At the r2SCAN with HSE06's shift level, amorphous HfO2-ZrO2-Al2O3-SiO2 (33.3 mol% ZrO2, 12.9 mol% SiO2 and 7.5 mol% Al2O3, balance HfO2) (remark: a learned potential made the glass) shows a computed Eg (Tauc) of 5.40 eV and an index of refraction at 633 nm of 2.013.
According to r2SCAN+rVV10, amorphous Ge13Sb40Se47 (remark: a learned potential made the glass) has a density of 5.238 g/cm³, an elastic modulus of 21.5 GPa, a mean coordination of 2.73, an avg. bond length of 2.636 angstrom and an E_form of -0.109 eV/atom.
According to r2SCAN+rVV10, amorphous Si0.7La0.16Mg0.14OxNy (N/(N+O) = 0.69) (remark: a learned potential made the glass) has a density of 3.701 g/cm³, an elastic modulus of 146 GPa, an average cation coordination number of 4.52, an avg. bond length of 1.977 angstrom and an E_form of -1.79 eV/atom.
At the r²SCAN level, amorphous Ta54Al33Hf13 oxide (remark: a learned potential made the glass) shows a total dielectric constant (electronic + ionic) of 14.8.
According to r2SCAN with HSE06's shift, amorphous As47S53 (remark: a learned potential made the glass; this method failed a lab check: Tauc gap, between like materials) has a computed Eg (Tauc) of 1.78 eV.
According to r2SCAN+rVV10, amorphous Ta2O5-ZrO2-HfO2 (39.7 mol% ZrO2 and 18.4 mol% HfO2, balance Ta2O5) (remark: a learned potential made the glass) has a density of 7.484 g/cm³, an elastic modulus of 114 GPa, an average cation coordination number of 6.09, an avg. bond length of 2.037 angstrom and an E_form of -3.28 eV/atom.
At the a learned potential level, amorphous Ge40S37.2Se22.8 shows a density of 3.591 g/cm³, a number density of 36.66 atoms/nm³ and a mean coordination number ⟨r⟩ of 2.771.
At the r2SCAN with HSE06's shift level, amorphous TiO2-SrO-Ta2O5 (43.5 mol% SrO and 3.6 mol% Ta2O5, balance TiO2) (remark: a learned potential made the glass) shows a computed Eg (Tauc) of 4.53 eV and an index of refraction at 633 nm of 1.999.
According to r²SCAN, amorphous As29Ge19Se30Si22 (remark: a learned potential made the glass) has a total dielectric constant (electronic + ionic) of 15.8.
At the r2SCAN with HSE06's shift level, amorphous Si26Se74 (remark: a learned potential made the glass; this method failed a lab check: Tauc gap, between like materials) shows a computed Eg (Tauc) of 2.12 eV.
At the r2SCAN with HSE06's shift level, amorphous Si0.78H0.22 (2.140 g/cm3) (remark: a learned potential made the glass; this method failed a lab check: refractive index) shows an index of refraction at 633 nm of 3.765.
According to r2SCAN with HSE06's shift, amorphous Hf50Sr27Ba18Si5 oxide (remark: a learned potential made the glass) has a computed Eg (Tauc) of 5.43 eV and an index of refraction at 633 nm of 1.883.
According to r2SCAN+rVV10, amorphous Ge7Se69S24 (remark: a learned potential made the glass) has a density of 3.678 g/cm³, an elastic modulus of 11.3 GPa, a mean coordination of 2.14, an avg. bond length of 2.299 angstrom and an E_form of 0.0366 eV/atom.
According to r2SCAN with HSE06's shift, amorphous Ge9S31Sb32Se28 (remark: a learned potential made the glass) has an index of refraction at 1550 nm of 2.853.
At the r²SCAN level, amorphous Ir27Mo73 (remark: a learned potential made the glass) shows a density of 12.91 g/cm³, a mean coordination of 12.6, an avg. bond length of 2.839 angstrom and an E_form of 0.0930 eV/atom.
According to r2SCAN with HSE06's shift, amorphous Ge23Se71Si6 (remark: a learned potential made the glass) has an index of refraction at 1550 nm of 2.374.
At the r2SCAN with HSE06's shift level, amorphous Sb5Se50Te45 (remark: a learned potential made the glass) shows an index of refraction at 1550 nm of 4.183.
At the r²SCAN level, amorphous Al50Hf50 oxide (remark: a learned potential made the glass) shows a total dielectric constant (electronic + ionic) of 13.7.
According to r²SCAN, amorphous Ge27Se26Si42Te5 (remark: a learned potential made the glass) has a total dielectric constant (electronic + ionic) of 14.9.
According to r²SCAN, amorphous Ti52Nb48 oxide (remark: a learned potential made the glass) has a total dielectric constant (electronic + ionic) of 27.4.
According to r2SCAN+rVV10, amorphous Zr0.92La0.08OxNy (N/(N+O) = 0.12) (remark: a learned potential made the glass) has a density of 5.645 g/cm³, an elastic modulus of 140 GPa, an average cation coordination number of 6.46, an avg. bond length of 2.175 angstrom and an E_form of -3.42 eV/atom.
According to r2SCAN+rVV10, amorphous Ge28Si23Se49 (remark: a learned potential made the glass) has a density of 3.961 g/cm³, an elastic modulus of 26.6 GPa, a mean coordination of 3.01, an avg. bond length of 2.398 angstrom and an E_form of -0.180 eV/atom.
At the r²SCAN level, amorphous HfO2-SiO2-Nb2O5-ZrO2 (33.3 mol% SiO2, 20 mol% ZrO2 and 11.1 mol% Nb2O5, balance HfO2) (remark: a learned potential made the glass) shows a total dielectric constant (electronic + ionic) of 13.8.
According to r²SCAN, amorphous Ta71Y29 oxide (remark: a learned potential made the glass) has a total dielectric constant (electronic + ionic) of 18.4.